A neutral iron-on-palladium antisite defect in Pd<sub>3</sub>Fe [P6<sub>3</sub>/mmc] (in the iron-rich limit, using a cell of 24 atoms) was studied in DFT (r2SCAN), where its formation energy equals 0.04 eV.
A (110) slab of PdTi [P4/mmm] (3.9 Å thick layer) was studied in MACE-MPA-0 (machine-learned potential), where its surface formation energy equals 1.74 J/m^2.
Within SOGGA11, Co<sub>2</sub>V<sub>3</sub>Ta [Fmm2] is found to have a calculated energy band gap of 0.00 eV.
Indium incorporated on the mercury sublattice in HgNaCsS<sub>2</sub> [Cmme] (site fraction 1/6) was studied in DFT (LDA), where its calculated largest gap near E<sub>F</sub> equals 1.266 eV and its calculated gap between the highest occupied and lowest unoccupied levels equals 0.000 eV.